First-principles data

Formula, Symmetry, Case, Method, Remark, "E_ZPL (electron capture, initial charge 0) [eV]", Franck-Condon shift dFC for capture of an electron by a center of charge 0 [eV], Mean phonon energy Eph for capture of an electron by the 0 charge state [meV], "Huang–Rhys factor S (lower bound, electron capture, q = 0)", Classical electron capture barrier ΔEb (initial charge 0) [eV], Photoluminescence peak energy for radiative recombination of a conduction-band electron with the defect in charge state 0 [eV]
Ba3W2O9, R-3c, Ta-on-W substitution (TaW), r2SCAN with HSE06 band edges, further charges may be stable, 3.76, 1.31, 52, 25.1, 1.15, 2.46